First-principles data

Compound, Symmetry, Case, Theory, Remark, Result
Ga₃N₂As, "P3m1, no. 156", "S on the N site (SN) (site 1 of 2), substitution level 1/8", DFT (PBEsol), -, density of states within about 0.4 eV of the Fermi level 0.156 states/eV per atom
tetragonal SnO, -, "In on the Sn site (InSn), doped with 6.25% indium", r²SCAN+D3(BJ), -, density of states within about 0.4 eV of the Fermi level 0.083 states/eV per atom
InAlSTe2, -, "I substituting for Te (6-fold site) in a sheet, 7.14% I", DFT (PBEsol), -, density of states within about 0.4 eV of the Fermi level 0.265 states/eV per atom
FePtAs, "P6̄2m, no. 189", -, DFT (PBE), -, density of states within about 0.4 eV of the Fermi level 0.998 states/eV per atom; spin polarisation near the Fermi level -58.99 %; largest spin moment on one atom 2.674 μB
Hf2ZrTiN4, C2/m, "neutral Ti vacancy, 32-atom cell", r2SCAN meta-GGA, -, density of states within about 0.4 eV of the Fermi level 0.298 states/eV per atom
NiAl, "R3̄m, no. 166", "neutral antisite Ni on the Al sublattice (NiAl), biaxial ε_∥ = +1.6% in (0001) ({111} in cubic indices), 32 atoms/cell", r2SCAN meta-GGA, -, density of states within about 0.4 eV of the Fermi level 0.515 states/eV per atom
Hf₂CN, "P2/m, no. 10", "H on the N site (HN) (site 1 of 2), substitution level 1/6", DFT (PBEsol), -, density of states within about 0.4 eV of the Fermi level 0.225 states/eV per atom
Sn₂GeGa₅, "P3m1, no. 156", "As on the Ga site (AsGa) (next to 7 Ga), doped with 20% arsenic", r2SCAN meta-GGA, -, density of states within about 0.4 eV of the Fermi level 0.341 states/eV per atom
Zr2Mo3WN6, Cm, -, BLYP, -, density of states within about 0.4 eV of the Fermi level 0.311 states/eV per atom
ordered Hf₀.₅Zr₀.₅N, "P6̄m2, no. 187", "neutral vacancy on the Zr sublattice (VZr), 36 atoms/cell", DFT (PBE), -, density of states within about 0.4 eV of the Fermi level 0.263 states/eV per atom
B2 RuAl, "Pm3̄m, no. 221", "neutral H interstitial (Hᵢ), 32 atoms/cell", DFT (PBE), -, density of states within about 0.4 eV of the Fermi level 0.679 states/eV per atom
Ni₂Si, "Fm3̄m, no. 225", -, r2SCAN meta-GGA, doubtful, density of states within about 0.4 eV of the Fermi level 0.513 states/eV per atom